HSE06 predicts that tetragonal Ta5Mo4Pt(110) surface [P4/mmm, tetragonal] (d_slab = 4.6 Å) (remark: doubtful: it includes the strain energy of another functional's geometry) has a surface energy of 2.80 J/m2.